Calculated properties

1. silanol-terminated SiO2 (α-cristobalite, (101) face) with 4.9 single ≡Si–OH sites per nm², C atom (in C4H9O2Sb; bonded to 3 H and C; one of 2 alike) of the adsorbed product of the step O-Sb(OEt)2* + H → O-Sb(OEt)(OCHMe)* + H2 (earlier: Sb(OEt)3 binds at O-H and loses OEt as EtOH), surface coverage 0.61 nm⁻²: HSE06 ΔSCF on r2SCAN+rVV10 geometries (remark: its lab check passed, but had no case like this; the product may have lower forms; less sure, as electrons probably drifted into a level that the hole pulls down) C 1s BE (vs. E_vac of the adsorbate-free surface, one-point calibration to experiment) 290.17 eV
2. amorphous HfO2 bearing 6.7 OH groups per square nanometer, C atom (in a molecule with no bond to the surface; bonded to H, 2 C and Ru; one of 8 alike) of intact adsorbed Ru(EtCp)2, surface coverage 0.84 nm⁻²: r2SCAN ΔSCF on r2SCAN+rVV10 geometries (remark: its lab check passed, but had no case like this; one small patch, and a learned potential made the glass) C 1s BE (vs. E_vac of the adsorbate-free surface, one-point calibration to experiment) 289.15 eV